First-principles data

| Compound | Symmetry | System | Theory | Remark | Result |
|---|---|---|---|---|---|
| α-quartz silicon(IV) oxide | - | erbium substituting for silicon (Er_Si), using elemental reference phases for the atomic chemical potentials | HSE06 | the guest's 4f shell is frozen; not checked against measurements | defect formation energy at mid-gap 1.24 eV; lowest-formation-energy charge state at midgap -1 e; E_f(q = -1, E_F = E_VBM) 5.15 eV |
| beta-trisilicon tetranitride | - | beryllium substituting for silicon (Be_Si), using elemental reference phases for the atomic chemical potentials | r2SCAN with HSE06 band edges | not checked against measurements | defect formation energy at mid-gap 0.84 eV; lowest-formation-energy charge state at midgap -2 e |
| zincblende Ge₀.₅Si₀.₅ | - | gold substituting for silicon (Au_Si), using elemental reference phases for the atomic chemical potentials | HSE06 | not checked against measurements | defect formation energy at mid-gap 1.86 eV; lowest-formation-energy charge state at midgap 0.00 e; E_f(q = +1, E_F = E_VBM) 1.60 eV; E_f(q = 0, E_F = E_VBM) 1.86 eV; E_f(q = -1, E_F = E_VBM) 2.46 eV |
| germanium | - | substitutional ruthenium (Ru_Ge), using elemental reference phases for the atomic chemical potentials | HSE06 | an unsure finite-size correction; a hybrid suits this metal reservoir poorly; not checked against measurements | defect formation energy at mid-gap 1.14 eV; lowest-formation-energy charge state at midgap 0.00 e; E_f(q = 0, E_F = E_VBM) 1.14 eV; E_f(q = -1, E_F = E_VBM) 1.71 eV |
| gallium(III) antimonide | - | phosphorus substituting for antimony (P_Sb), using elemental reference phases for the atomic chemical potentials | r2SCAN+rVV10 with HSE06 band edges | an unsure finite-size correction; not checked against measurements | defect formation energy at mid-gap -0.19 eV; lowest-formation-energy charge state at midgap 0.00 e |
| indium monoarsenide | - | tantalum substituting for indium (Ta_In), using elemental reference phases for the atomic chemical potentials | r2SCAN+rVV10 with HSE06 band edges | not checked against measurements | defect formation energy at mid-gap 1.38 eV; lowest-formation-energy charge state at midgap 2 e |
| tetragonal zirconium(IV) oxide | - | interstitial sodium atom (Naᵢ), using elemental reference phases for the atomic chemical potentials | HSE06 | a lower state may be missing; not checked against measurements | defect formation energy at mid-gap 1.23 eV; lowest-formation-energy charge state at midgap 1 e; E_f(q = +1, E_F = E_VBM) -1.64 eV; E_f(q = 0, E_F = E_VBM) 3.88 eV |
| ordered Ga₀.₁₂₅Al₀.₈₇₅N | Cm | boron substituting for gallium (B_Ga), ordered alloy, chemical potentials referenced to the elemental phases | r2SCAN with HSE06 band edges | not checked against measurements | defect formation energy at mid-gap 0.59 eV; lowest-formation-energy charge state at midgap 0.00 e |
| gallium mononitride | - | interstitial manganese atom (Mnᵢ), using elemental reference phases for the atomic chemical potentials | rev-vdW-DF2 with HSE06 band edges | a lower state may be missing; not checked against measurements | defect formation energy at mid-gap 4.44 eV; lowest-formation-energy charge state at midgap 2 e |
| magnesium monoxide | - | interstitial fluorine atom (Fᵢ), using elemental reference phases for the atomic chemical potentials | r2SCAN with HSE06 band edges | a lower state may be missing; not checked against measurements | defect formation energy at mid-gap 1.48 eV; lowest-formation-energy charge state at midgap -1 e |
| cubic diindium trioxide | - | interstitial aluminum atom (Alᵢ), using elemental reference phases for the atomic chemical potentials | r2SCAN with HSE06 band edges | a lower state may be missing; an unsure finite-size correction; not checked against measurements | defect formation energy at mid-gap -4.69 eV; lowest-formation-energy charge state at midgap 3 e |
| indium monoantimonide | - | boron substituting for antimony (B_Sb), using elemental reference phases for the atomic chemical potentials | HSE06 | an unsure finite-size correction; not checked against measurements | defect formation energy at mid-gap 3.06 eV; lowest-formation-energy charge state at midgap -2 e; E_f(q = -2, E_F = E_VBM) 3.43 eV |
| gallium monoarsenide | - | silicon substituting for gallium (Si_Ga), using elemental reference phases for the atomic chemical potentials | HSE06 | not checked against measurements | defect formation energy at mid-gap 0.96 eV; lowest-formation-energy charge state at midgap 1 e; E_f(q = +1, E_F = E_VBM) 0.28 eV |
| IGZO | R3m | niobium substituting for gallium (Nb_Ga), using elemental reference phases for the atomic chemical potentials | r2SCAN with HSE06 band edges | not checked against measurements | defect formation energy at mid-gap -3.26 eV; lowest-formation-energy charge state at midgap 2 e |
| β-MoSi2 | P6222 | interstitial Ag, with the pure elements as reservoirs | r2SCAN with HSE06 band edges | an unsure finite-size correction; a lower state may be missing; not checked against measurements | defect formation energy at mid-gap 7.39 eV; lowest-formation-energy charge state at midgap 1 e |
| Al₇BN₈ | Cm | sodium substituting for boron (Na_B), ordered alloy, chemical potentials referenced to the elemental phases | HSE06 | not checked against measurements | defect formation energy at mid-gap 1.59 eV; lowest-formation-energy charge state at midgap -2 e; E_f(q = +1, E_F = E_VBM) 3.98 eV; E_f(q = 0, E_F = E_VBM) 4.52 eV; E_f(q = -1, E_F = E_VBM) 5.36 eV; E_f(q = -2, E_F = E_VBM) 6.64 eV |